Simulation summary

Within r2SCAN meta-GGA, an isolated Au solute atom in NTi$_{3}$ (R$\bar{3}$c, No. 167) is found to have a heat of solution of Au of 1.74 eV, a heat of solution of Au at saturation of 3.29 eV and a change of volume by one atom of Au of 0.8 Å³.